DFT results

An O atom (neighbours Ga at 1.84 Å (which has 4 O), Zn at 1.89 Å (3 O), Zn at 2.03 Å (4 O); 3.07 Å from the defect) at interstitial H (charge 0; as H on metal; nearest metals Zn at 1.7 Å, Zn at 1.7 Å, Ga at 3.1 Å, Ga at 3.2 Å and Zn at 3.4 Å) in am-InGaZnO₄ was studied in HSE06 on r²SCAN geometries (remark: a learned potential made the glass; the structure isn't a minimum in HSE06; this form is never the stable one in HSE06), where its local s spin magnetization inside the PAW sphere equals 0.002 electrons and its spin-up minus spin-down p occupancy of the atom's PAW sphere equals 0.080 electrons.